According to PET-MAD-S 1.6 (machine-learned potential), InAl2P2Sb [P3m1, no. 156] (remark: without LO-TO splitting) has a top zone-centre optical mode of 414 cm-1.

According to r2SCAN meta-GGA, HfTe [P-6m2, no. 187] (remark: doubtful: two programs disagree under PBEsol) has an average volume per atom of 23 Å³/atom.

According to revPBE0, Sr6SiGeO2 [Imm2] (at 0.5 GPa) has a calculated smallest direct gap of 1.278 eV.

According to HSE06 hybrid DFT, ZrSn2CuN [P4/mmm, no. 123] has a calculated energy gap of 0.0 eV.